## AlGa₂B₂As₅ (R3m), neutral vacant As site (VAs) (next to 3 Al and 1 Ga), 30-atom supercell
DFT-r2SCAN results
theoretical widest band gap in the vicinity of the Fermi level: 0.349 eV
theoretical occupied-unoccupied gap: 0.000 eV

## Hf2Si (I4/mcm), Ag substituting for Hf, 1 in 16
DFT-PBEsol results
substitution energy E_sub: 2.32 eV

## Fe₂CdO₄ (I4₁/amd)
DFT-PBEsol results
max. atomic spin moment ms: 3.581 μB

## TaYO₄ (Pmn2₁), (110) slab, thickness t = 9.7 Å
DFT-HSE06 results
remark: doubtful: the cells may differ in a second way, such as a distortion that only some of them made, so their differences needn't come from the stated change
theoretical bandgap energy: 4.68 eV
measured: bulk TaYO4 (phase not stated): optical gap 5.2 eV (luminescence excitation spectrum)

## Al₅Se₈, (001)-oriented film, thickness ~10 Å, S replacing the outermost Se atoms
DFT-r2SCAN results
D(E) averaged from about 0.2 eV below to about 0.2 eV above EF: 0.247 states/eV per atom

## AsP, Ge substitutional on As (GeAs) in a sheet, 12.5% Ge doping
DFT-HSE06 results
valence band maximum below the vacuum level: 5.83 eV

## cubic TiS2 (Fd-3m), Ca substituting for Ti, 1 in 16
rVV10 results
remark: doubtful: it includes the strain energy of another functional's geometry
substitution energy E_sub: 1.28 eV

## Zn₂SiO₄-V, Cd substitutional on Zn (CdZn) (site 2 of 3), on 1 of 8 sublattice sites
DFT-PBEsol results
substitution energy E_sub: 1.02 eV

## Ni₇Hf₃ (P1̄), Ti substitutional on Hf (TiHf) (12-fold site), 8.33% Ti doping
DFT-PBEsol results
D(E) averaged from about 0.4 eV below to about 0.4 eV above EF: 0.685 states/eV per atom

## WTiZrSi₂ (Cmmm)
PET-OMAD-S (machine-learned potential) results
arithmetic mean of the Voigt and Reuss shear moduli: 105.0 GPa
Young's modulus (Voigt–Reuss–Hill average): 261.5 GPa
max. Γ phonon freq. (computed cell): 500.4 cm^-1
energy of mixing ΔE_mix (reference states: Ti₂WSi₂ and Zr₂WSi₂, both in space group P4/mbm): 22.43 meV/atom
νH: 0.245
polycrystalline longitudinal sound velocity: 6.198 km s⁻¹

## Heusler SnPd₂Ti (Fm3̄m), (110) slab, thickness t = 6.8 Å
TM results
WF: 4.45 eV

## Sn₄AsSeS₂ (P2/m), neutral vacant S site (VS) (site 1 of 2), 32-atom cell, chemical potentials of the pure elements
PET-OMat-S (machine-learned potential) results
E_form: 1.33 eV

## CaBa₂B₂S₆ (C2/m)
DFT-r2SCAN results
electron band mass: 0.82 mₑ

## Ru₃Nb₂Ti (P3̄m1), (112̄0) slab, thickness t = 8.8 Å
AM05 results
remark: doubtful
D(E) averaged from about 0.2 eV below to about 0.2 eV above EF: 0.647 states/eV per atom

## AgAsS (Pnma), neutral vacant S site (VS), 48-atom cell, chemical potentials of the pure elements
DFT-PBEsol results
E_form: 0.94 eV

## Hg₄MgSTe₄ (I4̄m2), (100) slab, thickness t = 9.1 Å
DFT-HSE06 results
theoretical bandgap energy: 1.27 eV

## alpha-P₃N₅ (C2/c), Se substitutional on N (SeN) (site 3 of 3), on 1 of 30 sublattice sites
DFT (LDA) results
theoretical widest band gap in the vicinity of the Fermi level: 1.637 eV
theoretical occupied-unoccupied gap: 0.131 eV
measured: P3N5 (amorphous): optical gap 5.1 eV (film, approximate value)

## Ga4NAs3 (Pm)
r2SCAN+D4 results
theoretical occupied-unoccupied gap: 0.000 eV

## A15 PtV₃, Sn substitutional on Pt (Sn_Pt), on 1 of 8 sublattice sites
DFT-HSE06 results
D(E) averaged from about 0.4 eV below to about 0.4 eV above EF: 0.667 states/eV per atom

## Zn₂La₃ (I4/mmm)
vdW-DF3-opt2 results
formation energy: -0.26 eV atom⁻¹

## C15 V₂Ta, Co substitutional on vanadium (Co_V), on 1 of 16 sublattice sites
DFT-PBEsol results
substitution energy E_sub: -1.42 eV

## Ge (R-3m)
AM05 results
remark: doubtful: the k-mesh, or the interpolation on it, may be too coarse
D(E) averaged from about 0.4 eV below to about 0.4 eV above EF: 0.511 states/eV per atom

## Cd3Hg2ZnTe6 (P1), Bi substituting for Te (site 6 of 6), 1 in 18
DFT-PBEsol results
theoretical occupied-unoccupied gap: 0.000 eV

## In5Te2SeS2 (C2/m), neutral S interstitial, 30-atom cell, from the pure elements
r2SCAN+SOC results
E_form: 0.44 eV